DFT results

PBE+D3(BJ) predicts that LiCu2 (P6/mmm) has a D(E) averaged from about 0.2 eV below to about 0.2 eV above EF of 0.276 states/eV per atom and a Fermi-surface average of vF of 9.986 10⁵ m/s.

LDA gives L12 Pt3Sn (Pm-3m) a D(E) averaged from about 0.2 eV below to about 0.2 eV above EF of 0.291 states/eV per atom, a Fermi-surface average of vF of 3.175 10⁵ m/s, an unscreened plasma energy averaged over polarisation directions of 2.406 eV and a direction-averaged ρλ of 30.00 10⁻¹⁶ Ω m².